DFT results

## triclinic Ag4NiTe4 [P-1]
r2SCAN+rVV10 results
ΔE_f: -0.10 eV/atom

## GeTeSe [C2/m]
r2SCAN+rVV10 results
ΔE_f: -0.12 eV/atom